Computed values

With r2SCAN, we obtain for Mg2Nb2O7 [#2] a single-crystal elastic constant C44 of 45.5 GPa, a single-crystal elastic constant C55 of 39.3 GPa, a single-crystal elastic constant C66 of 29.2 GPa, a single-crystal elastic constant C14 of 3.5 GPa, a single-crystal elastic constant C15 of 7.1 GPa and a single-crystal elastic constant C16 of -0.4 GPa.
With r2SCAN, we obtain for Cu6Ge2Y [#123] a mean Bader charge on yttrium atoms of 1.72 e, a mean Bader charge on copper atoms of -0.07 e and a mean Bader charge on germanium atoms of -0.64 e.
Calculations on Ce3Cs3S8Y [#166] with r2SCAN+rVV10 yield a calculated band gap of the insulating spin channel of 2.71 eV.
Calculations on BNi2Rh [#63] with r2SCAN yield a V_zz at the B nucleus of -0.38 ×10²¹ V/m², a quadrupole asymmetry parameter for boron of 0.76, a magnitude of C_Q(B) of 0.372 MHz and a highest B NQR frequency of 0.203 MHz.